Simulation summary

1. ordered AlP0.5As0.5 (space group R3m): PBE cell volume per atom 22.2 A^3/atom
2. SnGe2 (space group C2/m): PBEsol cell volume per atom 26.5 A^3/atom